With WC, we obtain for a neutral Fe vacancy in LiFeAs in P4/nmm (24-atom cell) a N(E) within ~0.4 eV of E_F of 0.612 states/eV per atom, a spin polarization near E_F of -21.35 %, a net magnetic moment of the simulation cell (spin only) of 2.852 μ_B and a maximum spin magnetic moment on a single atom of 1.228 μ_B.
Calculations on the (112̄0) surface of ordered Sc₀.₅In₀.₅N in R3̄m, No. 166 (film thickness 4.9 Å) with PBEsol yield a surface energy γ of 2.4 J m-2.
With r2SCAN, we obtain for a two-dimensional crystal of WS₂ (tungsten disulfide) a CBM depth below vacuum of 4.0 eV.
Calculations on a neutral Ru-on-Si antisite defect in Ti₂RuNiSi₂ in R3̄m, No. 166 (24-atom host supercell) with LDA yield an average outward breathing displacement of the defect's nearest neighbours of -0.025 angstrom and a maximum displacement of a host atom from its unrelaxed position of 0.221 angstrom.
With PBEsol, we obtain for the (001) surface of Pt2Mo-type MoNi₂ in Immm, No. 71 (film thickness 15.2 Å) an electron work function of 5.2 eV.
Calculations on a two-dimensional crystal of ordered GaTe₀.₅Se₀.₅ in P6₃mc, No. 186 (N = 4 layers) with r2SCAN+D3(BJ) (remark: doubtful) yield a CBM effective mass of 0.16 m_0.
With PBEsol+D3(BJ)+SOC, we obtain for a two-dimensional crystal of 2H β-gallium selenide (N = 4 layers) a CBM depth below vacuum of 4.1 eV. In the lab, GaSe (phase not stated) shows an electron affinity of 3.35 eV.
With PBE, we obtain for InGa2N3 in Cmc21 an a of 10.02 angstrom, a lattice constant b of 5.782 angstrom, a unit-cell edge length c of 5.400 angstrom, a crystallographic density D_x of 6.288 g/cm3, an average nearest-neighbor distance ⟨d_NN⟩ of 2.006 angstrom and a mean bond length at the In site for 4-fold coordination of 2.182 angstrom.
Calculations on a two-dimensional crystal of ordered MoS₀.₅Se₁.₅ in C2/m, No. 12 (N = 2 layers) with r2SCAN+rVV10 yield an ionisation energy of 5.1 eV.
With PBEsol, we obtain for the (100) surface of Sr₂Bi in I4/mmm, No. 139 (film thickness 10.1 Å) an electron work function of 2.5 eV.
Calculations on Ga substituting for Al in C16 Al₂Cu (1/16 substitution) with PBE yield an a of 6.063 angstrom, a unit-cell edge length c of 4.889 angstrom, an average of the 15 shortest interatomic distances from the doping site of 2.959 angstrom and a change in average atomic volume of 0.342 %.
With PBE, we obtain for the (101̄0) surface of delafossite silver chromite (film thickness 4.4 Å) (remark: not the ground state) a total magnetic moment per atom of 0.8 Bohr magnetons per atom.
With PBE, we obtain for the (110) surface of rock-salt zinc oxide (film thickness 7.7 Å) a surface energy γ of 1.4 J m-2.
With PET-OMAD-S (machine-learned potential), we obtain for the (112̄0) surface of Si₂CGe in P3m1, No. 156 (film thickness 3.4 Å) a surface energy γ of 0.6 J m-2.
With r2SCAN+D3(BJ)-ATM, we obtain for ordered Ge₀.₅Si₀.₅O₂ in P2₁/c, No. 14 a volume of 8 Å3/atom.
Calculations on Bi substituting for Pt (site 2 of 3) in Pt₃TeSe₅ in P3m1, No. 156 (1/12 substitution) with PET-MAD-S 1.6 (machine-learned potential) (remark: doubtful: it includes the strain energy of another functional's geometry) yield a substitution energy of 1.1 eV.
With PBE, we obtain for a two-dimensional crystal of ordered W₀.₅Mo₀.₅O₃ in Pm, No. 6 (N = 2 layers) (remark: doubtful) an ionisation energy of 8.8 eV.
With r2SCAN, we obtain for the (010) surface of Cd5HgS6 in Cm (6.3 Å film) a computed direct band gap of 1.905 eV.
With PBEsol+D3, we obtain for the (112̄0) surface of CdZn₂O₃ in P3m1, No. 156 (film thickness 10.1 Å) a computed bandgap energy of 0.9 eV.
Calculations on a neutral Si-on-Mo antisite defect in MoSi₃C₄ in P3m1, No. 156 (vs. pure elements, 32 atoms/cell) with PBEsol yield an E_form of -0.4 eV.
Calculations on Sn substituting for Hf (next to 6 Se) in HfSeS in P3̄m1, No. 164 (1/12 substitution) with PBE+D3(BJ) yield a substitution energy of 3.5 eV.
Calculations on a two-dimensional crystal of GeSb₂Se₂Te₂ in R3m, No. 160 (N = 2 layers) with PBE (remark: doubtful) yield a CBM depth below vacuum of 5.5 eV.
With RPBE, we obtain for a neutral O monovacancy in cubic strontium titanate (vs. pure elements, 40 atoms/cell) (remark: doubtful: it includes the strain energy of another functional's geometry) an E_form of 4.9 eV.
Calculations on a two-dimensional crystal of W₂Mo₂S₅Se₃ in Cm, No. 8 (layer number N = 1) with LDA (remark: doubtful) yield a CBM depth below vacuum of 3.9 eV.
With PBE, we obtain for a neutral F interstitial in rutile SnO2 in P42/mnm (24-atom cell) a maximum displacement of a host atom from its unrelaxed position of 0.363 angstrom.
With PBEsol, we obtain for Ag substituting for Mg (site 2 of 3) in Mg₃PAs in Pm, No. 6 (1/18 substitution) a substitution energy of 1.5 eV.
Calculations on PdPtS₂ in I4₁22, No. 98 with vdW-DF2 yield a computed bandgap energy of 0.0 eV.
Calculations on ThCr2Si2-type Ba122 with vdW-DF-cx (remark: doubtful) yield a N(E) within ~0.4 eV of E_F of 0.801 states/eV per atom.
With MACE-MPA-0 (machine-learned potential), we obtain for a neutral In monovacancy in InCu₃O₂ in R3̄m, No. 166 (vs. pure elements, 24 atoms/cell) an E_form of 0.4 eV.
Calculations on the (110) surface of zinc-blende cadmium telluride (film thickness 9.4 Å) with PBE yield a computed direct band gap of 1.393 eV. Measurements on bulk CdTe (sphalerite, F-43m) find a band gap of 1.5 eV (at Γ).
Calculations on MnCuInAl in P4mm, No. 99 with PBE (remark: without LO-TO splitting) yield a highest Γ-point phonon frequency of 285 cm-1.
With vdW-DF-cx, we obtain for the (112̄0) surface of ordered TiSe₀.₅S₀.₅ in P6̄m2, No. 187 (film thickness 8.2 Å) an electron work function of 3.6 eV.